1. Pb2ZrTiO6 in R3m, Mo on Ti's site: DD-RSH-CAM distance from the Mo atom to its nearest neighbour, O (charge -1) 2.08 Å, displacement of the Mo atom from the lattice site (charge -1) 0.12 Å, distance from the Mo atom to its nearest neighbour, O (charge -2) 2.07 Å, displacement of the Mo atom from the lattice site (charge -2) 0.11 Å
2. ζ-niobium(V) oxide, Nb-site Mo: r2SCAN meta-GGA distance from the Mo atom to its nearest neighbour, O (charge 0) 1.72 Å, displacement of the Mo atom from the lattice site (charge 0) 0.06 Å, distance from the Mo atom to its nearest neighbour, O (charge -1) 1.80 Å, displacement of the Mo atom from the lattice site (charge -1) 0.09 Å, distance from the Mo atom to its nearest neighbour, O (charge -2) 1.93 Å, displacement of the Mo atom from the lattice site (charge -2) 0.14 Å